* CaOs2O6 (P-31m): r²SCAN V/N 12.9 Å^3/atom